Simulation summary

threefold vacancy beside Al and Mg in polar HfO2 at Δμ(O) = −2 eV by r²SCAN (Freysoldt) -> depth of the first electron 0.830 eV, optical depth of the first electron 1.96 eV, correlation energy U 0.176 eV, binding energy 2.28 eV